DFT results

tetragonal ordered Hf0.75Ti0.25O2 [No. 115]; HSE06 hybrid DFT; calculated Eg: 3.8 eV
AlBN2 [Pmm2], at 6 GPa; r2SCAN+rVV10; maximum distance from Al to its first-shell neighbors: 1.804 Å; change in cell volume: -10.41 %
orthorhombic Ni3GeS4 [No. 42]; HSE06 hybrid DFT; DOS within ~0.4 eV of EF: 0.555 states/eV per atom
GaSb5 [C2/c], at 6 GPa; DFT-LDA; calculated Eg: 0.0 eV